First-principles data

Calculations on tetragonal Al2AuZr in No. 123 with HSE06 hybrid DFT yield a volume of 17.4 Å³ per atom.